DFT results

formula & system & functional & remark & result \\
\hline
α-cristobalite SiO2(101) with 2.4 OSiMe3 and 2.4 OH per nm² & etch step (*O)Si(CH3)3 + HBr(g) → (*O)SiBr(CH3)2 + CH4(g) (HBr replacing CH3), 1.63 nm² cell & ωB97M-V//r²SCAN+rVV10 & not checked against measurements & adsorption energy before reaction (negative if bound) -0.34 eV; reaction energy (from the separated reactants to the separated products) -1.09 eV; reaction energy (from the separated reactants to the separated products, at the best site found) -1.20 eV; reaction energy (from the separated reactants to the adsorbed products, before desorption) -1.32 eV; desorption energy of the gaseous product 0.23 eV \\
β-Si3N4(0001), surface coverage 6.0 NH2 nm⁻² and 6.0 NH nm⁻² & reaction N-H* + AlMe2Cl → N-AlMeCl* + CH4 (first ligand exchange), 1.50 nm² surface cell & ωB97M-V//r²SCAN+rVV10 & not checked against measurements & adsorption energy before reaction (negative if bound) -1.75 eV; reaction energy (from the separated reactants to the separated products) -1.35 eV; reaction energy (from the separated reactants to the separated products, at the best site found) -2.21 eV; reaction energy (from the separated reactants to the adsorbed products, before desorption) -1.54 eV; desorption energy of the gaseous product 0.19 eV \\
bare In0.5Ga0.5As(110) slab & etch step HCl(g) → Cl (on 1 Ga) + H (on 1 As) (HCl splitting its H-Cl bond, starting over Ga and As), 1.46 nm² surface cell & HSE06-D3(BJ)//r²SCAN+rVV10 & not checked against measurements; the alloy is an ordered stand-in & adsorption energy before reaction (negative if bound) -0.52 eV; reaction energy (from the separated reactants to the product) -1.13 eV; energy of the same dissociation (from the separated reactants to its lowest product found, which may be bonded otherwise than in the equation) -1.35 eV \\
clean (10-10) surface of GaN & etch step Cl2(g) → Cl (on 1 Ga and 1 N) + Cl (on 1 Ga) (Cl2 breaking its Cl-Cl bond), 0.99 nm² surface cell & rev-vdW-DF2//r²SCAN+rVV10 & not checked against measurements & adsorption energy before reaction (negative if bound) -0.83 eV; reaction energy (from the separated reactants to the product) -2.16 eV \\
hydrogen-terminated 4H-SiC(11-20) surface & reaction NH2(g) + H* → NH3(g) (abstraction by a radical) at a surface Si atom, 1.07 nm² surface cell & RPBE//r²SCAN+rVV10 & not checked against measurements & adsorption energy before reaction (negative if bound) 0.00 eV; reaction energy (from the separated reactants to the separated products) -1.06 eV; reaction energy (from the separated reactants to the adsorbed products, before desorption) -1.04 eV; desorption energy of the gaseous product -0.02 eV \\
otherwise H-terminated Ge(110) & reaction Sb(CH3)3(g) → Sb(CH3)2* + CH3* (dissociative adsorption) at two bonded surface atoms (bare Ge and bare Ge), 1.36 nm² surface cell & r²SCAN+rVV10 & not checked against measurements & adsorption energy before reaction (negative if bound) -1.21 eV; reaction energy (from the separated reactants to the product) -2.18 eV \\
bare monoclinic HfO2(-111) & reaction MoO2Cl2 → MoO2Cl* + Cl* (dissociative adsorption), 1.31 nm² surface cell & HSE06-D3(BJ)//r²SCAN+rVV10 & not checked against measurements & adsorption energy before reaction (negative if bound) -3.12 eV; reaction energy (from the separated reactants to the product) -3.08 eV; reaction energy (from the separated reactants to the product, at the best site found) -3.18 eV \\
fluorine-passivated α-Al2O3(0001) with 15.3 fluorine atoms per nm² & ligand transfer F* + AlCl(CH3)2 → CH3* + AlFCl(CH3), which hands CH3 to a top Al atom (originally bonded to 3 O and 3 F), 1.37 nm² surface cell & RPBE//r²SCAN+rVV10 & not checked against measurements & adsorption energy before reaction (negative if bound) 0.21 eV; reaction energy (from the separated reactants to the separated products, in the surface's lowest form found) 1.14 eV \\
bare Ag(111) & etch step HBr(g) → Br (on 3 Ag) + H (on 3 Ag) (HBr breaking its H-Br bond), 1.15 nm² cell & rev-vdW-DF2//r²SCAN+rVV10 & not checked against measurements & adsorption energy before reaction (negative if bound) -0.21 eV; reaction energy (from the separated reactants to the product) -0.92 eV \\
Cu(111) clean surface & reaction SiH2Cl2 → SiH2Cl* + Cl* (dissociative adsorption), 0.88 nm² surface cell & r²SCAN+rVV10 & not checked against measurements & adsorption energy before reaction (negative if bound) -0.79 eV; reaction energy (from the separated reactants to the product) -1.24 eV; reaction energy (from the separated reactants to the product, at the best site found) -1.33 eV \\
adsorbate-free InN(10-10) & reaction SiH4(g) → SiH3* + H* (dissociative adsorption; SiH3 goes to the N atom and H to the In atom) at two bonded surface atoms (bare In and bare N), 1.61 nm² surface cell & HSE06-D3(BJ)//r²SCAN+rVV10 & not checked against measurements & adsorption energy before reaction (negative if bound) -0.56 eV; reaction energy (from the separated reactants to the product) -2.79 eV \\
hydrogen-passivated silicon (001) 2×1 surface at +1.5% strain parallel to the surface & reaction Si3H8(g) + H* → SiH3* + Si2H6(g) (exchange with a surface group; the molecule's Si atom gives one of its own H atoms to the leaving group, and takes the surface's) at a surface Si atom, 2.44 nm² surface cell & RPBE//r²SCAN+rVV10 & not checked against measurements & adsorption energy before reaction (negative if bound) 0.42 eV; reaction energy (from the separated reactants to the separated products) -0.07 eV; reaction energy (from the separated reactants to the adsorbed products, before desorption) 0.22 eV; desorption energy of the gaseous product -0.30 eV \\
alpha-AlF3 (01-12) slab with one surplus AlF3 formula unit on the surface & ligand transfer F* + HCl → Cl* + HF, which hands Cl to the added Al atom (originally bonded to 5 F), 1.92 nm² surface cell & rev-vdW-DF2//r²SCAN+rVV10 & not checked against measurements & adsorption energy before reaction (negative if bound) -0.91 eV; reaction energy (from the separated reactants to the separated products) 0.31 eV; reaction energy (from the separated reactants to the adsorbed products, before desorption) 0.12 eV; desorption energy of the gaseous product 0.20 eV \\
monolayer MoS2, with one top S in 16 missing & etch step CHF3(g) → CHF2 (on 1 S) + F (on 2 Mo) (CHF3 breaking its C-F bond), 1.40 nm² surface cell & rev-vdW-DF2//r²SCAN+rVV10 & not checked against measurements & adsorption energy before reaction (negative if bound) -0.19 eV; reaction energy (from the separated reactants to the product) 1.18 eV \\
bare Al(111) surface & etch step NF3(g) → F (on 1 Al) + NF2 (on 2 Al) (NF3 breaking its N-F bond), 1.10 nm² surface cell & RPBE//r²SCAN+rVV10 & not checked against measurements & adsorption energy before reaction (negative if bound) 0.05 eV; reaction energy (from the separated reactants to the product) -3.23 eV \\
Cl-covered Si0.75Ge0.25(001)-2×1, strained to the lattice of Si (−1.0%) & reaction SiCl2(g) + Cl* → SiCl3* (insertion in a surface bond) at a surface Si atom, 2.36 nm² cell & RPBE//r²SCAN+rVV10 & not checked against measurements; one random arrangement of the alloy & adsorption energy before reaction (negative if bound) 0.16 eV; reaction energy (from the separated reactants to the product) -0.45 eV \\
wurtzite ZnO(0001) with a bridging hydroxyl coverage of 5.6 OH/nm² & reaction O-H* + Sn(OMe)4 → O-Sn(OMe)3* + MeOH (first ligand exchange), 1.08 nm² surface cell & HSE06-D3(BJ)//r²SCAN+rVV10 & not checked against measurements; other bonds change too; the polar slab has an unscreened field & adsorption energy before reaction (negative if bound) -3.31 eV \\
bare monoclinic ZrO2(-111) & reaction MoO2Cl2 → MoO2Cl* + Cl* (dissociative adsorption), 1.33 nm² surface cell & HSE06-D3(BJ)//r²SCAN+rVV10 & not checked against measurements & adsorption energy before reaction (negative if bound) -3.11 eV; reaction energy (from the separated reactants to the product) -3.09 eV; reaction energy (from the separated reactants to the product, at the best site found) -3.23 eV \\
bare W(110) & reaction H2 → H* + H* (dissociative adsorption), 1.13 nm² cell & rev-vdW-DF2//r²SCAN+rVV10 & not checked against measurements & adsorption energy before reaction (negative if bound) -0.42 eV; reaction energy (from the separated reactants to the product) -1.44 eV \\
InF3(01-12) & ligand transfer F* + AlCl(CH3)2 → Cl* + AlF(CH3)2, which hands Cl to a top In atom (originally bonded to 6 F), 1.17 nm² cell & HSE06-D3(BJ)//r²SCAN+rVV10 & not checked against measurements & adsorption energy before reaction (negative if bound) -2.15 eV; reaction energy (from the separated reactants to the separated products, in the surface's lowest form found) -0.59 eV \\
hydroxylated rutile SnO2(110) with 4.7 terminal OH and 4.7 bridging OH per nm² & reaction O-H* + ZnCl2 → O-ZnCl* + HCl (first ligand exchange), 1.29 nm² surface cell & r²SCAN+rVV10 & not checked against measurements; sensitive to the slab's thickness & adsorption energy before reaction (negative if bound) -1.63 eV; reaction energy (from the separated reactants to the separated products) -0.15 eV; reaction energy (from the separated reactants to the adsorbed products, before desorption) -0.69 eV; desorption energy of the gaseous product 0.55 eV \\
clean (110) facet of rutile-structured TiO2 & etch step PF3(g) → F (on 1 Ti) + PF2 (on 1 O and 1 Ti) (PF3 breaking its P-F bond), 1.15 nm² surface cell & rev-vdW-DF2//r²SCAN+rVV10 & not checked against measurements; sensitive to the slab's thickness & adsorption energy before reaction (negative if bound) -0.48 eV; reaction energy (from the separated reactants to the product) -1.46 eV \\
H-terminated Si0.25Ge0.75(001)-(2×1) apart from the reaction site, pseudomorphically strained to Si (−3.0%) & reaction Si2H6(g) → SiH3* + SiH3* (dissociative adsorption) at the two atoms of one dimer (bare Si and bare Si), 2.36 nm² surface cell & HSE06-D3(BJ)//r²SCAN+rVV10 & not checked against measurements; one random arrangement of the alloy & adsorption energy before reaction (negative if bound) -0.68 eV; reaction energy (from the separated reactants to the product) -2.83 eV \\
β-ZrF4(100) & ligand transfer F* + HI → I* + HF, which hands I to a top Zr atom (originally bonded to 6 F), 1.54 nm² cell & RPBE//r²SCAN+rVV10 & not checked against measurements & adsorption energy before reaction (negative if bound) 0.29 eV; reaction energy (from the separated reactants to the separated products) 0.60 eV; reaction energy (from the separated reactants to the adsorbed products, before desorption) 0.60 eV; desorption energy of the gaseous product -0.01 eV \\
amorphous HfF4 & ligand transfer F* + Hhfac → hfac* + HF, which hands hfac to a top Hf atom (originally bonded to 6 F), 1.39 nm² surface cell & RPBE//r²SCAN+rVV10 & not checked against measurements; one site of one small amorphous model & adsorption energy before reaction (negative if bound) 0.14 eV; reaction energy (from the separated reactants to the adsorbed products, before desorption) 1.44 eV; reaction energy (from the separated reactants to the separated products, in the surface's lowest form found) 0.18 eV \\
otherwise H-terminated Si(110) & reaction Ge2H6(g) → GeH3* + GeH3* (dissociative adsorption; GeH3 goes to the Si atom and GeH3 to the Ge atom) at two bonded surface atoms (bare Si and bare Ge), 1.25 nm² surface cell & HSE06-D3(BJ)//r²SCAN+rVV10 & not checked against measurements & adsorption energy before reaction (negative if bound) -0.67 eV; reaction energy (from the separated reactants to the product, at the best site found) -2.50 eV \\